HSE06 ΔSCF run on amorphous Hf0.5Zr0.5O2 on amorphous SiO2, Si atom (bonded to 4 O at 1.57 to 1.73 Å; 2.1 Å from the defect's centre; 1.6 Å into the amorphous SiO2 from the interface) at an O vacancy (charge +2; 3.1 Å into the amorphous SiO2 from the interface) in a stack (remark: atoms' shifts narrowly missed their lab check; one small model of the interface; includes a wider rearrangement of the stack; the frozen core made Si's shifts 12% too large in test molecules) finished: core-level Si 2p binding-energy shift (relative to the same atom without the defect) = 0.42 eV
r2SCAN ΔSCF on HSE06 geometries run on Si3N4/Al0.25Ga0.75N structure with polar interfaces, Si atom (bonded to 4 N at 1.64 to 1.81 Å; 1.6 Å from the defect's centre; 4.3 Å into the amorphous Si3N4 from the interface at the N face (000-1) of Al0.25Ga0.75N) at an N dangling bond (backed by two Si) (charge -1; 3.5 Å into the amorphous Si3N4 from the interface at the N face (000-1) of Al0.25Ga0.75N) in a stack (remark: atoms' shifts narrowly missed their lab check; one small model of the interface; the frozen core made Si's shifts 12% too large in test molecules) finished: core-level Si 2p binding-energy shift (relative to the same atom without the defect) = -1.26 eV